When interstitial Cu in HfO2 (Pca21) (in the lowest form on its migration path) is calculated with DFT (r2SCAN) (remark: not checked against measurements), the lowest principal value of the elastic dipole (positive if it expands the crystal) (charge +1, Fermi level at the valence band top) is 10.1 eV, the middle principal value of the elastic dipole (positive if it expands the crystal) (charge +1, Fermi level at the valence band top) is 10.8 eV and the highest principal value of the elastic dipole (positive if it expands the crystal) (charge +1, Fermi level at the valence band top) is 16.2 eV.

We ran DD-r²SCAN on a hydrogen interstitial neighboring a boron dopant on a carbon site in 4H-carborundum (#186) (ground-state structure at each charge state q) (remark: the pair may not be bound; not checked against measurements) and found that its lowest principal value of the elastic dipole (positive if it expands the crystal) (charge -2, Fermi level at the valence band top) is 7.0 eV, its middle principal value of the elastic dipole (positive if it expands the crystal) (charge -2, Fermi level at the valence band top) is 9.5 eV and its highest principal value of the elastic dipole (positive if it expands the crystal) (charge -2, Fermi level at the valence band top) is 20.7 eV.